Calculated properties

Q: What does r2SCAN give for NaSrRuO4 (I4mm)?
A: The volume per atom is 13 Å3/atom.